Ru(0001) with one hcp-bound O atom per four top-layer Ru atoms (2×2 periodicity), Mg atom (bonded to 6 C, and to O of the surface) of intact adsorbed MgCp2, adsorbed at an areal density of 0.99/nm² | RPBE ΔSCF on r2SCAN+rVV10 geometries (remark: not checked against measurements; partly dissociated, with a bond stretched by over 18%) | core-level Mg 2p3/2 binding-energy shift (relative to Mg bonded to 10 C in gaseous MgCp2, after adding the adsorbate-free surface's work function) -0.87 eV
MgO(111) after surface hydroxylation, with 13.1 OH/nm² in bridging positions, surface Mg atom (bonded to 5 O, and to O of the adsorbate; 1.1 Å below the adsorbate-free surface's top heavy atom; one of 3 alike) beside reacted atomic O (turned into HO2 (with OH from the slab, on Mg)), adsorbed at an areal density of 1.09/nm² | PBEsol ΔSCF on r2SCAN+rVV10 geometries (remark: other products may be lower) | Mg 2p3/2 CLS relative to the substrate component 0.09 eV
gaseous bis(N,N'-diisopropylacetamidinato)magnesium (Mg(iPr-amd)2), Mg atom (bonded to 4 N), molecule in vacuo | RPBE ΔSCF on r2SCAN+rVV10 geometries (remark: its lab check passed, but lacked some of these elements) | core-level Mg 2p3/2 binding-energy shift (relative to Mg bonded to 10 C in gaseous MgCp2) -1.75 eV
bare (111)-oriented rhodium surface, Mg atom (bonded to 6 C, and to 3 Rh of the surface) of intact adsorbed MgCp2, adsorbed at an areal density of 1.01/nm² | RPBE ΔSCF on r2SCAN+rVV10 geometries (remark: not checked against measurements; partly dissociated, with a bond stretched by over 18%; at best metastable, as a reacted form is lower) | core-level Mg 2p3/2 binding-energy shift (relative to Mg bonded to 10 C in gaseous MgCp2, after adding the adsorbate-free surface's work function) -1.64 eV
clean RuAl(110), Mg atom (bonded to 4 C, and to 2 Ru of the surface) of intact adsorbed MgCp2, adsorbed at an areal density of 1.00/nm² | PBEsol ΔSCF on r2SCAN+rVV10 geometries (remark: not checked against measurements; partly dissociated, with a bond stretched by over 18%; at best metastable, as a reacted form is lower) | core-level Mg 2p3/2 binding-energy shift (relative to Mg bonded to 10 C in gaseous MgCp2, after adding the adsorbate-free surface's work function) -1.64 eV
amorphous SiO2 with a surface OH density of 4.1 nm⁻², Mg atom (bonded to 4 O of the surface) of the adsorbed product of the step O-H* + O-Mg(C5H5)* → (O)2Mg* + CpH (earlier: MgCp2 binds at O-H and loses Cp as CpH), adsorbed at an areal density of 0.69/nm² | r2SCAN ΔSCF on r2SCAN+rVV10 geometries (remark: not checked against measurements; one small patch, and a learned potential made the glass; the surface is metastable, as it has a lower form; the product may have lower forms) | core-level Mg 2p3/2 binding-energy shift (relative to Mg bonded to 10 C in gaseous MgCp2) 1.27 eV | initial-state part of the Mg 2p3/2 shift (relative to Mg bonded to 10 C in gaseous MgCp2) 1.20 eV | final-state (screening) part of the Mg 2p3/2 shift (relative to Mg bonded to 10 C in gaseous MgCp2) 0.07 eV
amorphous InGaZnO4 with 6.9 OH per nm², Mg atom (bonded to 5 O of the surface) of the adsorbed product of the step O-H* + O-Mg(C5H5)* → (O)2Mg* + CpH (earlier: MgCp2 binds at O-H and loses Cp as CpH), coverage 0.86 per nm² | PBEsol ΔSCF on r2SCAN+rVV10 geometries (remark: not checked against measurements; one small patch, and a learned potential made the glass; the surface is metastable, as it has a lower form; the product may have lower forms) | core-level Mg 2p3/2 binding-energy shift (relative to Mg bonded to 10 C in gaseous MgCp2) -1.56 eV
bare (001) surface of C54-TiSi2, Mg atom (bonded to 7 C, and to 2 Si and Ti of the surface) of intact adsorbed MgCp2, adsorbed at an areal density of 0.64/nm² | RPBE ΔSCF on r2SCAN+rVV10 geometries (remark: not checked against measurements; the thin slab distorts; the surface is metastable, as it has a lower form; partly dissociated, with a bond stretched by over 18%) | core-level Mg 2p3/2 binding-energy shift (relative to Mg bonded to 10 C in gaseous MgCp2, after adding the adsorbate-free surface's work function) -2.11 eV